When Sc2SbS (#166) is calculated with PET-OMat-S (machine-learned potential) (remark: without LO-TO splitting), the highest zone-center phonon frequency is 282 cm-1.

When La2Zn2PSbO2 (#99) (+1.5% uniaxial strain along [100]) is calculated with HSE06, the calculated smallest direct gap is 0.719 eV.

We ran r²SCAN on V5Ru (#65) (-0.75% biaxial strain in the (100) plane) and found that its lowest optical phonon at the zone centre (negative if imaginary) is 213.5 cm⁻¹.

When Mn2CoAl (#216) (+1.5% shear strain between [110] and [001]) is calculated with PBEsol (remark: doubtful), the largest spin moment on one atom is 2.393 μB, the energy relative to the unstrained cell is 1.258 meV/atom and the shear stress is 2.390 GPa.

When Mg2Cu3S4Te (#160) is calculated with PET-OMat-S (machine-learned potential) (remark: without LO-TO splitting), the highest zone-center phonon frequency is 392 cm-1.

When NbCu (P4/mmm) is calculated with PBEsol, the elastic constant C13 is 146.9 GPa, the elastic constant C33 is 261.4 GPa, the elastic constant C44 is 115.5 GPa, the Poisson's ratio (Hill average) is 0.352, the longitudinal speed of sound in a polycrystal is 5.418 km/s and the transverse speed of sound in a polycrystal is 2.589 km/s.

We ran r2SCAN+SOC on HfTiSi (#46) and found that its density of states within about 0.2 eV of the Fermi level is 0.413 states/eV per atom and its energy relative to the P-62m structure is 73.34 meV/atom.

We ran TM on Ca3VO4 (P2/c) and found that its largest spin moment on one atom is 2.400 μB.

When AgGa2PTe2 (#119) is calculated with SevenNet-0 (machine-learned potential), the bulk modulus is 45 GPa.

We ran HSE06 on InGaZnO4 (R3m) (-2% biaxial strain in the (11-20) plane) and found that its calculated band gap is 3.03 eV. Measurements on unstrained InGaZnO4 (R-3m) find a band gap of 3.5 eV (single crystal).

We ran SG4 on Sr3SbBr3 (Pm-3m) and found that its hole mass (harmonic mean over directions) is 0.307 m_e, its shear modulus (Hill average) is 17.08 GPa, its Young's modulus (Hill average) is 42.51 GPa, its elastic constant C11 is 69.60 GPa and its elastic constant C12 is 6.80 GPa.

We ran PBEsol on CsAgO2 (#15) and found that its bulk modulus is 26 GPa.

We ran PET-OMAD-S (machine-learned potential) on BaSrPBr (#160) and found that its shear modulus (Hill average) is 13.69 GPa, its Young's modulus (Hill average) is 35.43 GPa, its elastic constant C11 is 51.78 GPa, its elastic constant C12 is 21.41 GPa, its elastic constant C13 is 14.91 GPa and its elastic constant C33 is 52.18 GPa.

We ran PBEsol+SOC on CuB2O4 (C2/c) (remark: not the ground state) and found that its net magnetic moment is 0.14 μB/atom.

We ran SevenNet-0 (machine-learned potential) on BaCa2Ta2O8 (#160) and found that its volume is 16.4 Å³/atom.

When ordered PbSe0.8Te0.2 (#12) (+1.5% uniaxial strain along [001]) is calculated with r²SCAN (remark: without LO-TO splitting), the highest zone-center phonon frequency is 133 cm-1.